Calculated properties

- regular-density glassy SiO2 (structure created by bond switching), one Kr atom, closest guest–host pair Kr···O at 2.65 Å, in one cell's bottleneck, bounded by a ring of 7 Si plus 7 O and centred 2.27 Å from the nearest atom of the glass without the guest: PBE0-D3(BJ) on r²SCAN+rVV10 geometries (remark: the same calculation in r2SCAN+rVV10 missed its lab check on average over such films; the glass is a bond-switching model) overall permeation barrier along the optimal minimum-energy path (MEP) through the glass, referenced to the isolated gas species 1.40 eV, Ea for diffusion (highest transition state on the easiest route through the glass vs. the most stable site) 1.73 eV
- OSG (SiCOH) with two methyl groups per three Si atoms (modeled as Si27C18O45H54), one Xe atom, at one supercell's bottleneck, with a closest Xe–H contact of 2.91 Å and its centre 2.39 Å from the nearest atom of the empty host: r²SCAN+rVV10 (remark: not checked against measurements; the glass is a bond-switching model) overall permeation barrier along the optimal minimum-energy path (MEP) through the glass, referenced to the isolated gas species 0.41 eV, Ea for diffusion (highest transition state on the easiest route through the glass vs. the most stable site) 0.64 eV, ZPVE contribution to the permeation energy barrier 0.01 eV
- amorphous organosilicate dielectric (SiCOH) with a CH2 bridge fraction of 0.25 (model composition Si32C16O48H32), one HCl molecule: r²SCAN+rVV10 (remark: not checked against measurements; the glass is a bond-switching model; in some cells the top is approximate, as no saddle converged, or what the saddle joins is unconfirmed, or the barrier is only a lower bound for its path, or a lower path may be missing) energy barrier for permeation from the gas phase to the highest saddle point on the most favourable path through the glass, median across 5 simulation cells 0.63 eV, zero-point-corrected permeation barrier (maximum along the most favorable pathway through the glass, referenced to the isolated gas-phase species, median of 5 simulation cells) 0.69 eV, activation energy for diffusion, from the most stable site to the top of the easiest path through the glass (median of 5 cells) 1.10 eV, ZPVE-corrected diffusion energy barrier (top of the easiest percolation path through the glass, lowest-energy site taken as zero, median over 5 cells) 1.11 eV
- Si40C44H60 model of a-SiC:H at 42 at% H, one Kr atom, at one supercell's bottleneck, with a closest Kr–H contact of 2.08 Å and its centre 1.64 Å from the nearest atom of the empty host: PBE0-D3(BJ) on r²SCAN+rVV10 geometries (remark: not checked against measurements; the glass is a bond-switching model) overall permeation barrier along the optimal minimum-energy path (MEP) through the glass, referenced to the isolated gas species 1.74 eV, Ea for diffusion (highest transition state on the easiest route through the glass vs. the most stable site) 1.59 eV